4H-SiC, chlorine interstitial, 4H polytype, charge +1 | DFT-HSE06 | distance from Cl to Si (the 2nd to 3rd nearest Si) 2.41 Å | stretching force constant between Cl and Si (the 2nd to 3rd nearest Si) 5.0 eV/Å²